{"formula": "Ga3CoSc3Si2", "sg": "P-62m, no. 189", "xc": "r2SCAN", "Co NQCC (absolute value) [MHz]": 43.4, "highest nuclear quadrupole resonance frequency of cobalt [MHz]": 9.30, "zz component of the Ga electric-field-gradient tensor in its principal axis system [×10²¹ V/m²]": -7.67, "Ga quadrupolar asymmetry parameter η_Q": 0.14, "Ga NQCC (absolute value) [MHz]": 31.7, "highest nuclear quadrupole resonance frequency of gallium [MHz]": 15.9}
{"formula": "GeAsSe", "sg": "C2/m, no. 12", "xc": "r²SCAN+rVV10", "As NQCC (absolute value) [MHz]": 88.0, "highest nuclear quadrupole resonance frequency of arsenic [MHz]": 45.5, "zz component of the Se electric-field-gradient tensor in its principal axis system [×10²¹ V/m²]": -42.1, "Se quadrupolar asymmetry parameter η_Q": 0.36}
{"formula": "V2Hf2GeSi", "sg": "P4mm, no. 99", "xc": "r2SCAN", "Ge NQCC (absolute value) [MHz]": 0.758, "highest nuclear quadrupole resonance frequency of germanium [MHz]": 0.126, "zz component of the Si electric-field-gradient tensor in its principal axis system [×10²¹ V/m²]": -0.58, "Si quadrupolar asymmetry parameter η_Q": 0.00}
{"formula": "Zn3Pt4MgLa2", "sg": "P-4m2, no. 115", "xc": "r2SCAN", "Mg NQCC (absolute value) [MHz]": 0.606, "highest nuclear quadrupole resonance frequency of magnesium [MHz]": 0.182}
{"formula": "Ta4FeB", "sg": "P4/mcc", "xc": "r2SCAN", "B NQCC (absolute value) [MHz]": 1.18, "highest nuclear quadrupole resonance frequency of boron [MHz]": 0.590}
{"formula": "SrY3Zn4", "sg": "P4/mmm", "xc": "r2SCAN", "Zn NQCC (absolute value) [MHz]": 3.72, "highest nuclear quadrupole resonance frequency of zinc [MHz]": 1.06}
{"formula": "InLa2Ge2", "sg": "P4/mbm, no. 127", "xc": "r2SCAN", "In NQCC (absolute value) [MHz]": 178, "highest nuclear quadrupole resonance frequency of indium [MHz]": 29.7, "zz component of the Ge electric-field-gradient tensor in its principal axis system [×10²¹ V/m²]": -11.5, "Ge quadrupolar asymmetry parameter η_Q": 0.10, "Ge NQCC (absolute value) [MHz]": 54.5, "highest nuclear quadrupole resonance frequency of germanium [MHz]": 9.08}
{"formula": "ordered Hf0.5Zr0.5O2", "sg": "P4/nbm, no. 125", "xc": "r2SCAN", "Zr NQCC (absolute value) [MHz]": 30.1, "highest nuclear quadrupole resonance frequency of zirconium [MHz]": 9.03, "zz component of the O electric-field-gradient tensor in its principal axis system [×10²¹ V/m²]": -1.42, "O quadrupolar asymmetry parameter η_Q": 0.45, "O NQCC (absolute value) [MHz]": 0.877, "highest nuclear quadrupole resonance frequency of oxygen [MHz]": 0.254}